Computed values

transition-state theory on HSE06-D3(BJ)//r2SCAN+rVV10 predicts that the reaction OH* + BuSH → SBu* + H2O (BuSH = butanethiol) on amorphous HfO2 surface with an OH density of 6.7 nm⁻² (1.19 nm² cell, gas at 10 Pa) (remark: not checked against measurements; one patch of a glass that a learned potential made) has an Arrhenius activation energy of the gaseous product's desorption step, 250 °C of 0.75 eV and a common logarithm of k_des in s⁻¹ for the volatile product at 250 °C of 9.2. transition-state theory on rev-vdW-DF2//r2SCAN+rVV10 gives the reaction Ru(tmm)(CO)3 → Ru(tmm)(CO)2* + CO (Ru(tmm)(CO)3 = tricarbonyl(trimethylenemethane)ruthenium) at a full inhibitor layer of 3-hexyne (bound by hexyne + H* → C6H11*; 3.1 per nm²), less one molecule per cell, on TiN(111), with a full layer of O in the places of the next N, and H on one O in three (1.62 nm² cell, gas at 10 Pa) (remark: not checked against measurements; a spectator ligand has slipped on or left its metal; from a constrained structure, not a true saddle; the true top may be higher; with estimated vibrations) a log10 of the site-normalised net rate (s⁻¹) at 150 °C, parallel reactions not considered of -33.5, a log10 of the site-normalised net rate (s⁻¹) at 250 °C, parallel reactions not considered of -27.2 and a log10 of the site-normalised net rate (s⁻¹) at 350 °C, parallel reactions not considered of -22.9.